Calculated properties

BiK$_3$Se$_4$ (space group Cmmm) / HSE06 (remark: doubtful) / density of states within about 0.2 eV of the Fermi energy 0.340 states/eV per atom
NiYSiN (space group P4/nmm), on the lattice of LaNiSiN / LDA / density of states within about 0.2 eV of the Fermi energy 0.422 states/eV per atom
InTi$_2$C (space group P6$_3$/mmc), +2.4% biaxial strain in the (10-10) plane / HSE06 / density of states within about 0.2 eV of the Fermi energy 0.231 states/eV per atom
CaAu2GaAl (space group I-4m2), on the lattice of CaZn2GaAl / PBEsol / density of states within about 0.2 eV of the Fermi energy 0.442 states/eV per atom / polarization-averaged intraband plasma energy 6.486 eV / intraband plasma energy for polarisation parallel to the basal plane 6.796 eV / ħω_p,c 5.817 eV / bulk resistivity × MFP, directional mean 9.817 10⁻¹⁶ Ω m² / bulk resistivity × MFP, basal plane 8.889 10⁻¹⁶ Ω m²
Sn$_3$S$_3$Se$_2$Te (space group P3m1) / optPBE-vdW / density of states within about 0.2 eV of the Fermi energy 0.189 states/eV per atom
AgRh$_2$Y$_3$ (space group P4/mmm), +0.75% biaxial strain in the (001) plane / HSE06 (remark: doubtful) / density of states within about 0.2 eV of the Fermi energy 0.713 states/eV per atom / strain-induced change in total energy 1.323 meV atom⁻¹
Sr2Mn2OTe2F2 (space group I4/mmm), on the lattice of Sr2Mn2OSe2F2 / vdW-DF2 / density of states within about 0.2 eV of the Fermi energy 0.130 states/eV per atom / highest spin magnetic moment among all atomic sites 4.011 μB
Pd$_3$Ca$_2$Si (space group R$\bar{3}$m) / HSE06 / density of states within about 0.2 eV of the Fermi energy 0.187 states/eV per atom / Hill shear modulus 38.05 GPa / isotropic Young's modulus in the Voigt–Reuss–Hill (VRH) scheme 101.0 GPa / elastic stiffness constant C$_{11}$ 162.3 GPa / elastic stiffness constant C$_{12}$ 61.33 GPa / elastic stiffness constant C$_{13}$ 60.42 GPa
MoPdGe (space group P-62m) / r2SCAN / density of states within about 0.2 eV of the Fermi energy 0.764 states/eV per atom
K (space group Im$\bar{3}$m), -2% biaxial strain in the (001) plane / optPBE-vdW / density of states within about 0.2 eV of the Fermi energy 0.741 states/eV per atom / average v$_F$ 8.254 10⁵ m/s / polarization-averaged intraband plasma energy 4.237 eV / intraband plasma energy for polarisation parallel to the basal plane 4.234 eV / ħω_p,c 4.243 eV / bulk resistivity × MFP, directional mean 21.72 10⁻¹⁶ Ω m²; vs experimental value: unstrained K (Im-3m): plasma energy = 3.94 eV (from optical plasma edge, core polarisation neglected), plasma energy = 3.84 eV (300 K, extrapolated from infrared, Drude fit from infrared)
SrAuSb (space group P-6m2), -1.6% uniaxial strain along [11-20] / r2SCAN+SOC / density of states within about 0.2 eV of the Fermi energy 0.148 states/eV per atom
RuHfBaAs$_2$ (space group I$\bar{4}$m2) / r2SCAN / density of states within about 0.2 eV of the Fermi energy 0.502 states/eV per atom / polarization-averaged intraband plasma energy 3.427 eV / intraband plasma energy for polarisation parallel to the basal plane 4.035 eV / ħω_p,c 1.637 eV / bulk resistivity × MFP, directional mean 20.46 10⁻¹⁶ Ω m² / bulk resistivity × MFP, basal plane 14.84 10⁻¹⁶ Ω m²
CuSbS (space group C2/m), at 3 GPa / r2SCAN / density of states within about 0.2 eV of the Fermi energy 0.650 states/eV per atom
PbGe$_2$ (space group I4$_1$/amd) / r2SCAN+SOC / density of states within about 0.2 eV of the Fermi energy 0.127 states/eV per atom
Pt$_3$Cu (space group Pmmm) / r2SCAN+rVV10 / density of states within about 0.2 eV of the Fermi energy 1.275 states/eV per atom / average v$_F$ 2.856 10⁵ m/s
CuPt$_3$Ti$_4$ (space group Pmmm) / PBEsol / density of states within about 0.2 eV of the Fermi energy 1.044 states/eV per atom / Hill shear modulus 70.74 GPa / isotropic Young's modulus in the Voigt–Reuss–Hill (VRH) scheme 189.3 GPa / isotropic Poisson ratio (VRH) 0.338 / speed of sound (longitudinal, polycrystalline) 4.930 km s⁻¹ / transverse wave speed c$_T$ in a polycrystalline solid 2.437 km s⁻¹